indium monosulfide (InS) in Pnnm, No. 58, -1% biaxial strain in the (100) plane by r²SCAN => lowest optical phonon at the zone centre (negative if imaginary) 39.69 cm⁻¹, mean electronic relative permittivity 7.687, long-wavelength refractive index (mean over directions) 2.773
ordered AlAs0.5Sb0.5 in I-42d, No. 122, -1.2% biaxial strain in the (001) plane by r²SCAN (remark: without LO-TO splitting) => highest zone-center phonon 374 cm-1